At the rev-vdW-DF2 level, inward diffusion of O at the Ir(111) surface (the most weakly bound atom of an adsorbed layer of 10.3 O atoms/nm² (6 per cell), with the others left on the surface, from its most stable site up to 2.15 Å deep to that 2.15 to 4.3 Å deep) (remark: not checked against measurements) shows an overall activation energy (no ZPE) of 2.93 eV, a change in the energy barrier on including zero-point energy of -0.03 eV and a pre-exponential factor at 300 °C of 9.1e+12 s⁻¹.

At the rev-vdW-DF2//r²SCAN+rVV10 level, the reaction O-H* + Ti(OiPr)4 → O-Ti(OiPr)3* + iPrOH (first ligand exchange) on hydroxylated monoclinic-phase HfO2 (001), bridging OH site density 7.6 per nm² (1.06 nm² supercell) (remark: r2SCAN+rVV10 missed its lab check on barriers; a lower path may exist) shows an Ea,overall incl. desorption (largest energy increase from any state to a later one) of 0.55 eV.

At the HSE06-D3(BJ)//r²SCAN+rVV10 level, the reaction O-H* + GaMe3 → O-GaMe2* + CH4 (first ligand exchange) on Si(100)-(2×1), with one OH and one H on each dimer, and every OH on the same side of the row (1.18 nm² cell) (remark: r2SCAN+rVV10 missed its lab check on barriers; includes a rearrangement after desorption) shows an Ea,overall incl. desorption (largest energy increase from any state to a later one) of 0.90 eV.

According to HSE06-D3(BJ)//r²SCAN+rVV10, the etch step (*O)3ZrF + HF(g) + H2O(g) → (*O)2ZrF2···*OH + H2O(g) (HF adding across the Zr-O back bond, with H2O as the proton's relay; Zr in place of the reacting Si atom) on α-cristobalite SiO2 cut along the (101) plane and hydroxylated to 4.9 Q³ Si–OH groups per nm² (cell area 1.63 nm²) (remark: r2SCAN+rVV10 missed its lab check on barriers; a better way to the gas may need less; a lower path may exist; no saddle was found) has an effective activation energy Ea,eff (largest rise from any state to any subsequent state, desorption included) of 0.81 eV.